Calculated properties

crystal & space group & case & theory & remark & result & observed \\
\hline
MgP2 & #33 & - & N12 & - & calculated largest gap near EF 1.510 eV; calculated HOMO-LUMO gap 1.510 eV & - \\
ordered Sr0.5Ca0.5Co2Ga2 & #22 & - & DFT-PBEsol & - & formation energy from the elements -0.24 eV/atom & - \\
ordered Ta0.5Nb0.5W0.5Mo0.5 & #99 & (110) surface plane, 11.3 Å film & vdW-DF-C09 & - & calculated energy gap 0.00 eV & - \\
ScSCl & #59 & - & r2SCAN+D3(BJ) & - & a-axis lattice constant 3.676 Å; lattice constant b 5.094 Å; unit cell dimension c 7.333 Å & - \\
Hf2PtAu & - & (001)-oriented slab, about 13 Å thick (on the ordered crystal's own axes) & DFT-PBEsol & - & workfunction 3.28 eV & - \\
MnCuGa & #187 & (11-20) surface plane, 10.2 Å film & DFT (r2SCAN) & doubtful: it includes the strain energy of another functional's geometry & surface energy γ 1.45 J m-2 & - \\
ordered ZnSe0.75Te0.25 & #25 & - & HSE06+D3(BJ) & - & calculated largest gap near EF 2.167 eV; calculated HOMO-LUMO gap 2.167 eV & - \\
Ag5Se2S & #44 & (100) surface plane, 8.8 Å film & DFT-PBEsol & - & density of states within about 0.2 eV of the Fermi energy 0.464 states/eV per atom & - \\
TeAsCl & P63mc & - & rVV10 & - & formation energy from the elements -0.44 eV/atom & - \\
K2NaGaI4 & P2/m & neutral Ga-on-I antisite (next to 2 Ga, 3 K and 1 Na), 32-atom cell & DFT (r2SCAN) & - & net spin magnetization integrated over the cell 2 μB; maximum site-projected spin moment 0.411 μB & - \\
MgCd2Se3 & #1 & Bi(Se) defect (site 1 of 6), 1 in 12 & DFT (LDA) & doubtful: it includes the strain energy of another functional's geometry & substitution energy E_sub 2.97 eV & - \\
TiV5Cr2 & #139 & - & hybrid DFT (HSE06) & - & atomic volume 12.9 Å³ per atom & - \\
Rh3Sn & #194 & (10-10) surface plane, 9.6 Å film & r2SCAN+SOC & - & surface energy γ 1.43 J m-2 & - \\
ordered In0.125Ga0.125Al0.75N & #156 & Si(Al) defect (site 5 of 6), 16.7% Si & PBEsol+D3(BJ) & doubtful & net spin magnetization integrated over the cell 0.193 μB; maximum site-projected spin moment 0.104 μB & - \\
CsInBr3 & P-1 & (010) surface, 15.0 Å film & DFT (LDA) & - & ionisation energy 6.01 eV & - \\
Cs2Ga2As2O & #12 & - & DFT-PBEsol & - & Debye temperature from elastic constants 219.1 K & - \\
CaWO4 & I41/amd & F substituting for O, 1 in 24 & hybrid DFT (HSE06) & - & substitution energy E_sub 0.82 eV & - \\
WCoGe2Si2 & #123 & - & DFT-PBEsol & - & density of states within about 0.4 eV of the Fermi energy 0.365 states/eV per atom & - \\
hexagonal ZrO & P-62m & Sb substituting for Zr (6-fold site), 11.1% Sb & DFT-PBEsol & - & density of states within about 0.4 eV of the Fermi energy 0.182 states/eV per atom & - \\
B1 AlN & - & - & DFT (r2SCAN) & - & incompressibility 279 GPa & bulk modulus = 221 GPa (rock-salt, high-pressure phase, zero-pressure value, energy-dispersive XRD) \\
WTiO4 & #119 & N(O) defect (next to 2 Ti and 1 W), 5% N & DFT (r2SCAN) & - & mean dopant–neighbour distance over the 3 closest atoms 1.980 Å & - \\
ZnGa4Al5 & P2/m & (110) surface, 8.1 Å film & HSEsol & - & workfunction 4.36 eV & - \\
Sc2NiAl & #123 & (110) surface plane, 9.1 Å film & HSEsol & - & calculated energy gap 0.00 eV & - \\
L10 FeNi & P4/mmm & (110) surface, 3.5 Å film & DFT-PBEsol & - & net magnetic moment μ 1.78 μB per atom & - \\
Sr2AgPdAu8 & #187 & - & MACE-MPA-0 (machine-learned potential) & - & atomic volume 21.8 Å³ per atom & - \\
Y3Zn9Al2 & #12 & V(Y) (q = 0) defect (17-fold site), 28-atom cell, from the pure elements & DFT (r2SCAN) & - & E_f 3.53 eV & - \\
Pt2NiCu5 & #115 & - & DFT (r2SCAN) & - & a-axis lattice constant 3.681 Å; unit cell dimension c 14.60 Å & - \\
Ru3Rh2CoAl6 & #71 & (001) surface plane, 6.3 Å film & hybrid DFT (HSE06) & doubtful: it includes the strain energy of another functional's geometry & surface energy γ 2.42 J m-2 & - \\
Ca2Ir2GaSi & #99 & Ir(Ca) (q = 0) defect (8-fold site), 24-atom cell, from the pure elements & SevenNet-l3i5 (machine-learned potential) & - & E_f 3.05 eV & - \\
Rh8Pt & #139 & - & r2SCAN+SOC & - & density of states within about 0.2 eV of the Fermi energy 1.347 states/eV per atom & - \\
ordered Si0.5Sn0.5 & #199 & (110) surface plane, 10.1 Å film, hydrogen-capped & DFT (r2SCAN) & - & γ (relative to bulk and molecular H2) 0.289 J m-2 & - \\
Nb2WS4Se2 & Cm & sheet, 1 layer & DFT (r2SCAN) & doubtful & workfunction 6.06 eV & - \\